Simulation summary

r²SCAN+rVV10 predicts that a rhombohedral Ti₃C₂Bi₂(0001) slab (R-3m) has a work function of 4.05 eV.
r2SCAN gives a rhombohedral IrRu₃Y₂(21-31) slab (R-3m) a work function of 3.36 eV.
r2SCAN predicts that the (001) surface of Sc3Sb2 (P4/nmm) has a work function of 4.15 eV.
r2SCAN predicts that the (111) surface of ReCoP (Pnma) has a work function of 4.63 eV.
r2SCAN gives a monoclinic Ni₂ZrHf₂(20-1) slab (C2/m) (no spin) a work function of 3.20 eV.
r2SCAN predicts that the (101) surface of Sc3CoSb2 (Pnma) has a work function of 3.25 eV.
r2SCAN predicts that the (001) surface of Cu2RhSiS4 (I-42m) has a work function of 5.00 eV.
r2SCAN gives a rhombohedral AlCoMo₄Ti₂(11-26) slab (R-3m) a work function of 3.79 eV.
r2SCAN gives the (11-20) surface of Co3Al2Si (P-3m1) a work function of 4.81 eV.
r2SCAN predicts that a monoclinic WSi₂P₄(001) slab (P2₁/m) has a work function of 5.23 eV.
r2SCAN predicts that a hexagonal WTi₃C₄(10-12) slab (P6₃/mmc) has a work function of 3.95 eV.
r²SCAN+rVV10 predicts that a monoclinic CoAgSbTe₃(100) slab (P2₁) (no spin) has a work function of 4.75 eV.